Calculated properties

When the reaction Sn* + 4 F* + CH3OH(g) → Sn vacancy + SnF3(OCH3)(g) + HF(g) at a top Sn atom (originally bonded to 5 O and 1 F) on rutile-structured SnO2(110) after surface fluorination to 9.3 F/nm² (1.29 nm² cell) is calculated with RPBE//r2SCAN+rVV10 (remark: r2SCAN+rVV10 missed its lab check on which materials etch; its electronic state is in doubt; sensitive to the slab's thickness), the overall ΔE per removed atom is 2.93 eV.

We ran r2SCAN+rVV10 on the etch step (*C)3SiH + HF(g) + H2O(g) → (*C)3SiF + H2(g) + H2O(g) (HF replacing H, with H2O as the proton's relay) on 4H-SiC(0001) with a monolayer of H (one on each outermost Si atom) (0.98 nm² cell) (remark: on the hexagonally stacked one of this polytype's two terraces) and found that its Si-F distance at the transition state (a bond that the reaction forms) is 1.84 Å, its O-H distance at the transition state (a bond that the reaction forms) is 1.09 Å, its H-H distance at the transition state (a bond that the reaction forms) is 1.45 Å, its fluorine–hydrogen separation in the transition state for the bond that breaks is 1.30 Å, its oxygen–hydrogen separation in the transition state for the bond that breaks is 1.03 Å and its silicon–hydrogen separation in the transition state for the bond that breaks is 1.61 Å.

We ran r2SCAN+rVV10 on an Al(Ge) center in cristobalite-like germanium diselenide (I-42d) and found that its shortest Al–Se separation, defect charge 0 is 2.36 Å, its displacement of Al from the lattice site in charge state 0 is 0.16 Å, its shortest Al–Se separation, defect charge -1 is 2.38 Å and its displacement of Al from the lattice site in charge state -1 is 0.00 Å.

When the splitting of adsorbed SiBrI2 into adsorbed SiI2 and one bromine adatom on the silicon-terminated (210) face of TiSi (axis lengths b < c < a) is calculated with r2SCAN+rVV10//rev-vdW-DF2 (remark: not checked against measurements; a bond is so stretched that an adsorbate may be little more than its pieces), the reaction energy for separately adsorbed reactants and products is -0.22 eV.

When (benzene)(1,3-cyclohexadiene)ruthenium adsorbed on bare Ru(0001) (1.01 nm² cell) is calculated with optB88-vdW//r2SCAN+rVV10 (remark: not checked against measurements; crowded by its periodic images; the adsorbed molecule has a nearly broken bond), the molecular ΔE_ads (negative for binding) is -3.23 eV.

When t-phase Hf0.5Zr0.5O2 (space group P42/nmc) with 6.25 cation% La and 6.25 cation% P (stress-free, one quasi-random Hf14Zr14La2P2O64 cell) is calculated with DFT-PBEsol (remark: the same calculation in r2SCAN+rVV10 missed its lab check; the tetragonal cell is distorted, and is tetragonal only on average; the cell is held, and may deform if free), the mean static dielectric constant at fixed strain is 47.9, the smallest principal component of the clamped static dielectric tensor is 27.0, the intermediate principal static dielectric constant at constant strain is 49.8 and the highest principal component of the static clamped-strain permittivity is 67.0.

When an N atom (in C2H6N; bonded to 2 C, and to Ge of the surface) of the adsorbed product of the step Ge-H* + SiMe3(NMe2) → Ge-NMe2* + SiHMe3 on Ge(100)-(2×1), with one H on each dimer atom (coverage 0.78 per nm²) is calculated with r2SCAN ΔSCF on r2SCAN+rVV10 geometries (remark: the product may have lower forms), the N 1s core-level binding energy (CLBE, from the surface's pre-adsorption vacuum level, aligned to one measured peak) is 402.45 eV.

When B on Si's site next to Zn on Si's site in diamond cubic Si (Fd-3m) (in its lowest form at each charge) is calculated with DFT-HSE06 (remark: the spin is unsure), the change in defect formation energy at -1.5% volumetric strain under hydrostatic deformation, charge state 0 is -75 meV, the change in defect formation energy at +1.5% volumetric strain under hydrostatic deformation, charge state 0 is 59 meV, the change in defect formation energy at +2% biaxial strain in the (001) plane, most favorable orientation, charge state 0 is -3 meV, the strain-induced shift in formation energy for the lowest-energy defect orientation, uniaxial stress along [110], -1% strain, q = 0 is -65 meV and the strain-induced shift in formation energy for the lowest-energy defect orientation, uniaxial stress along [110], +1% strain, q = 0 is -21 meV.

When the reaction Hf* + 4 F* + 4 HCl(g) → Hf vacancy + HfCl4(g) + 4 HF(g) at a top Hf atom (originally bonded to 6 F) on non-crystalline HfF4 (1.39 nm² cell) is calculated with ωB97M-V//r2SCAN+rVV10 (remark: r2SCAN+rVV10 missed its lab check on which materials etch; one site of one small amorphous model), the overall ΔE per removed atom is 3.81 eV.

When the gas-phase abstraction Nb((CH3)3CN)(N(CH3)2)3 + H → Nb(CH3C(CH2)(CH3)N)(N(CH3)2)3 + H2 is calculated with ωB97X-D3(BJ), the Hirshfeld stockholder charge on the first product's niobium atom is 0.78 e, the new H-H bond length (product 2) is 0.76 Å and the order of the new H–H bond in the second reaction product from Mayer analysis is 1.00.

When gaseous Ga(NCO) (name: (isocyanato)gallium) is calculated with ωB97X-D3(BJ), the Ga partial atomic charge (Hirshfeld) is 0.37 e and the Hirshfeld charge on the isocyanato ligand is -0.37 e.

When the gas-phase reaction CuCl(NH3) → CuCl + NH3 is calculated with a collision-limit estimate on ωB97M(2)//PBE0-D3(BJ) (remark: not checked against measurements), the upper-bound log10 k(p→∞) at 200 °C, with k in s⁻¹ is -3.9, the upper-bound log10 k(p→∞) at 300 °C, with k in s⁻¹ is -0.2 and the upper-bound log10 k(p→∞) at 400 °C, with k in s⁻¹ is 2.3.

We ran DFT-PBEsol on Ga-substituted rutile TiO2 (8-f.u. supercell, 2 Ga_Ti, 1 oxygen vacancy) (lowest arrangement found, (001) film at 0% biaxial strain, space group P1, the ideal rutile cell's axes a ≤ b) (remark: the same calculation in PBEsol on the r2SCAN+rVV10 structure missed its lab check) and found that its a-axis high-frequency permittivity ε∞ is 5.97, its bb component of the electronic dielectric tensor is 6.06 and its high-frequency dielectric constant along c is 6.95.

When a C atom (bonded to O and Mo, and to Ni and Al of the surface; one of 2 alike) of intact adsorbed Mo(CO)6 on bare, unpassivated (110) NiAl (coverage 1.08 per nm²) is calculated with r2SCAN ΔSCF on r2SCAN+rVV10 geometries (remark: not checked against measurements; at best metastable, as a reacted form is lower), the chemical shift ΔEb of the C 1s photoelectron line after adding the work function of the surface without adsorbates, taking C attached to O and Mo in gas-phase Mo hexacarbonyl as zero is -3.14 eV, the initial-state part of the C 1s shift (relative to C bonded to O and Mo in gaseous hexacarbonylmolybdenum, after adding the adsorbate-free surface's work function) is 0.47 eV and the final-state (screening) part of the C 1s shift (relative to C bonded to O and Mo in gaseous hexacarbonylmolybdenum, after adding the adsorbate-free surface's work function) is -3.61 eV.

When the reaction O-H* + SiH3(NEt2) → O-SiH3* + HNEt2 (first ligand exchange) on amorphous SiO2 with 4.1 OH per nm² (1.45 nm² cell) is calculated with ωB97M-V//r2SCAN+rVV10 with a CCSD(T) cluster correction (remark: not checked against measurements; one patch of a glass that a learned potential made), the adsorption energy before reaction (negative if bound) is -1.10 eV, the energy of the separated products relative to the separated reactants is -0.71 eV, the reaction energy ΔE, separated reactants → adsorbed products (before desorption) is -1.32 eV and the desorption energy of the gaseous product is 0.61 eV.

We ran ωB97M-V//ωB97X-D3(BJ) on the gas-phase dissociation GeMe2Br2⁺ → GeMe2Br + Br⁺ (remark: not checked against measurements) and found that its dissociation energy (T = 0 K) is 5.74 eV.

We ran ωB97X-D3(BJ) on gaseous Te(NMe2) (name: (dimethylamido)tellurium) and found that its Te partial atomic charge (Hirshfeld) is 0.00 e, its Hirshfeld (stockholder) charge on the dimethylamido moiety is 0.00 e, its integrated spin density on the Te atom (Hirshfeld partitioning) is 0.69 and its sum of Hirshfeld atomic spin populations over the dimethylamido ligand is 0.31.

We ran LC-ωPBE-D3(BJ)/SMD//B3LYP-D4 on the aqueous reaction NH3 + Si(OH)3(OSiF3) → SiF3(NH2) + Si(OH)4 (undissociated molecules at 1 mol/L in pure water, no explicit solvent) (remark: checked against only a few measurements) and found that its reaction Gibbs energy ΔrG at 25 °C is 28.1 kJ/mol.

We ran DFT-r2SCAN on an O atom (neighbours Ga at 1.81 Å (which has 4 O), Zn at 1.91 Å (4 O), Zn at 1.94 Å (4 O); 3.72 Å from the defect) at an O vacancy holding one H (charge +1; as H on metal; the missing O was bonded to 2 Ga and 1 Zn; nearest metals Ga at 1.7 Å, Zn at 2.9 Å, Ga at 3.0 Å, Zn at 3.4 Å and Zn at 3.4 Å) in amorphous Ga-Zn mixed oxide with a molar Ga-to-Zn ratio of 1:2 (remark: not checked against measurements; a learned potential made the glass; without the cell's charged background, about 0.2 eV higher per unit of positive charge; with the core hole its sign may differ) and found that its initial-state O 1s core-level binding energy shift relative to the O average in the defect-free film is 0.04 eV and its O 1s BE shift (initial state only, same atom, defective minus pristine) is -1.00 eV.

We ran LAK on r2SCAN geometries on an O atom (bonded to 1 In and 2 Ga; 3.96 Å from the defect) at interstitial H (charge -1; as H on metal; nearest metals Zn at 1.6 Å, In at 2.1 Å, Zn at 2.8 Å, In at 3.0 Å and Ga at 3.3 Å) in amorphous InGaZnO4 (a-InGaZnO4) (remark: such values missed their lab check; a learned potential made the glass; usually not the lowest form at this charge) and found that its C_Q(¹⁷O) is -3.60 MHz.

When Cl trapped at a vacancy of Al in AuAl2 (Fm-3m) (Cl next to 4 Au and 6 Al) is calculated with DFT-r2SCAN (remark: rough, from a coarse k-mesh), the relaxation volume ΔV_rel is 8.5 Å^3.

When a La(Hf) center in monoclinic hafnium oxide (P2_1/c) (charge -1) is calculated with DFT-r2SCAN, the net atomic charge from Bader analysis for one Hf atom 3.6 Å from the center of the defect is 2.64 e, the net atomic charge from Bader analysis for one O atom 3.6 Å from the center of the defect is -1.31 e, the net atomic charge from Bader analysis for one O atom 4.3 Å from the center of the defect is -1.29 e and the net atomic charge from Bader analysis for one O atom 4.6 Å from the center of the defect is -1.35 e.

When the reaction MoCp(CO)2(NO)* → MoCp(CO)(NO)* + CO* on Mo(110) precovered with 11.4 O per nm² (1.75 nm² cell) is calculated with harmonic transition-state theory on optB88-vdW//rev-vdW-DF2 (remark: the same calculation in rev-vdW-DF2 missed its lab check on clean surfaces' barriers; the layer rearranges into a higher form than its reference, and a lower one may exist; the layer has a lower arrangement that the search missed; the barrier may be too high, as the path starts above the reactants' lowest state), the log10(kf/s⁻¹) at 200 °C is -0.8, the log10(kf/s⁻¹) at 300 °C is 1.5, the log10(kf/s⁻¹) at 400 °C is 3.0 and the log10 of the reverse rate coefficient in s⁻¹ per surface site at 300 °C, for unit coverages of the reacting species is -2.6.

When the CHCOH* fragmentation step giving COH* + CH* on an Rh(111) slab is calculated with RPBE//rev-vdW-DF2 (remark: no saddle, as the path falls straight to the products), the energy of the highest point on the proposed path relative to the adsorbed reactant is 0.49 eV and the maximum energy along the proposed reaction path, relative to the gas-phase reactant is -2.13 eV.